Calculated properties

Crystal  Space group  Case  Method  Shortest Sc–Se separation, defect charge +1 [angstrom]  Δr(Sc) from the lattice site, q = +1 [angstrom]  Shortest Sc–Se separation, defect charge 0 [angstrom]  Δr(Sc) from the lattice site, q = 0 [angstrom]
MgSe$_{8}$Zn$_{7}$  No. 216  $\mathrm{Sc_{Mg}}$, alloy with ordered site occupancies  DD-RSH-CAM  2.54  0.02  2.61  0.01